At the r2SCAN meta-GGA level, AsGePZn(101) (space group I2_12_12_1) shows a surface energy γ of 0.83 J m-2.